DFT (r2SCAN) run on NaCl-type ScSe, ε_biax = -3% in the (111) plane finished: density of states N(E) averaged over approximately E_F ± 0.2 eV = 0.569 states/eV per atom, mean magnitude of the group velocity on the Fermi surface = 6.592 10⁵ m/s, E_strained − E_unstrained = 13.40 meV/atom, average in-plane stress (σ_xx + σ_yy)/2 (tensile > 0) = -3.447 GPa
rev-vdW-DF2 run on W2ZrS2Se4 [P3m1] finished: density of states N(E) averaged over approximately E_F ± 0.2 eV = 0.186 states/eV per atom